{"formula": "monoclinic ZrO2", "sg": "P21/c", "case": "La on Zr's site next to a vacancy of O, charge -2, spin 1/2, on the O site with 3 Zr at a mean 2.09 Å, about C1 symmetry, nucleus: Zr with 7 O at 2.11 to 2.26 Å, 3.27 Å from the atom with the most spin", "xc": "PBEsol on HSE06 geometries", "remark": "hardly checked against measurements for such a metal; the orbital term is left out, and may be large; the isotropic part lacks core polarization", "Zr-91 spin-dipolar hyperfine constant A_dip (A∥ = A_iso + 2A_dip) [MHz]": -4.99}